First-principles data

h-BN [P63/mmc], Mg on B's site next to Mg on B's site, at the measured lattice, charge -1, spin 1/2, about C1 symmetry, nucleus: N with 3 B at 1.42 to 1.47 Å, 2.45 Å from the atom with the most spin by DFT-HSE06 (remark: this charge is never the stable one) → ¹⁴N isotropic hyperfine coupling constant 9.38 MHz, ¹⁴N anisotropic hyperfine constant b (A∥ = a + 2b) 2.04 MHz, ¹⁴N NQCC 0.43 MHz, electric field gradient asymmetry parameter 0.42, net spin within the atom's Voronoi cell 0.029 electrons, net s-electron spin within the atom's projector augmented-wave sphere 0.004 electrons
AlN (aluminum nitride), defect pair of a substitutional oxygen impurity at the nitrogen site and a substitutional lithium impurity at the aluminum site, charge 0, spin 1/2, about Cs symmetry, nucleus: N with 3 Al at 1.82 to 1.85 Å and 1 Li at 1.92 Å, 3.31 Å from the atom with the most spin, mean of 2 alike by r²SCAN on HSE06 geometries (remark: in a test radical the isotropic part was over 25% off the all-electron value) → ¹⁴N isotropic hyperfine coupling constant 5.64 MHz, ¹⁴N anisotropic hyperfine constant b (A∥ = a + 2b) 3.33 MHz